First-principles data

Calculations on Cr2VO6 [No. 33] with r2SCAN+U+rVV10 yield a ρ_calc of 4.81 g cm⁻³ and an E_compound − E_competing phases of 15 meV/atom. With r2SCAN+rVV10, we obtain for TlTaSe2 [No. 187] a ρ_calc of 9.20 g cm⁻³, an E_compound − E_competing phases of 33 meV/atom, a cohesive energy (E_coh) of 4.78 eV/atom and a total DOS at the Fermi energy of 0.45 per eV per atom. Calculations on Rb3I2Cl3 [Cmcm] with DFT-PBE yield a ρ_calc of 2.41 g cm⁻³, an E_compound − E_competing phases of 26 meV/atom and a cohesive energy (E_coh) of 2.62 eV/atom. Calculations on W2RuRhB2 [No. 38] with DFT (r2SCAN) yield a ρ_calc of 14.18 g cm⁻³, an E_compound − E_competing phases of 124 meV/atom, a cohesive energy (E_coh) of 6.87 eV/atom and a total DOS at the Fermi energy of 0.52 per eV per atom.